Simulation summary

1. tetragonal ZnCo₃Fe₈O₁₆ (P4̄m2, #115): r²SCAN+U largest atomic moment 4.01 μB, magnetisation 1.20 T, lead of parallel spins over the best other order -77 meV per magnetic atom
2. Sr7Cu16VSi8Se32 (P1): r²SCANh (remark: the magnetic order is undecided) largest atomic moment 2.57 μB, magnetisation 0.02 T